DFT results

cubic BaNi2O6Sr [Fm-3m] was studied in r²SCAN (remark: doubtful: the cell and its end members may not have kept one structure), where its energy of mixing from SrNiO3 and BaNiO3 in the Pm-3m structure equals 9.138 meV/atom.